Calculated properties

We ran r2SCAN+D3(BJ)-ATM on delafossite CuO2Sc (No. 166) (under uniaxial strain of -2.4% in the [1-100] direction) and found that its lowest q = 0 optical phonon frequency ν_opt (minus sign if imaginary) is 137.3 cm⁻¹, its mean high-frequency relative permittivity is 5.573 and its orientationally averaged refractive index in the long-wavelength limit is 2.361.
We ran r2SCAN meta-GGA on gallium nitride (Ga2N) (No. 141) and found that its lowest q = 0 optical phonon frequency ν_opt (minus sign if imaginary) is -249.3 cm⁻¹.